Calculated properties

## PrMgGa (P-62m)
DFT-PBEsol results
bulk modulus: 58 GPa

## rhombohedral Al2CoFe4 (R-3m), (01-18) surface plane
DFT-r2SCAN results
work function: 4.1 eV